Computed values

At the HSE06 on r2SCAN geometries level, a hydroxyl's O at interstitial H (charge +1) in non-crystalline InGaZnO$_{4}$ (remark: such values missed their lab check; a learned potential made the glass; some sites aren't minima in HSE06; some sites include a lasting rearrangement of the glass) shows an average magnitude of C_Q = e²qQ/h for ¹⁷O over the 6 sites with a bonding environment of 2 In and 1 Ga of 5.14 MHz, an average magnitude of C_Q = e²qQ/h for ¹⁷O over the 4 sites with a bonding environment of 2 In and 1 Zn of 4.67 MHz, a size of the quadrupole coupling C_Q of ¹⁷O (mean over the 3 sites where it's bonded to 3 In) of 5.74 MHz, an average magnitude of C_Q = e²qQ/h for ¹⁷O over the 8 sites with a bonding environment of 1 In and 1 Ga of 5.94 MHz, a size of the quadrupole coupling C_Q of ¹⁷O (mean over the 8 sites where it's bonded to 1 In, 1 Ga and 1 Zn) of 5.36 MHz and an average magnitude of C_Q = e²qQ/h for ¹⁷O over the 4 sites with a bonding environment of 1 In and 1 Zn of 6.40 MHz.